Computed values

formula, symmetry, method, remark, energy of mixing from MgRhZn and LiRhZn in the Amm2 structure [meV/atom]
LiMg3Rh4Zn4, Cm, r2SCAN+SOC, doubtful: it includes the strain energy of another functional's geometry, 12.58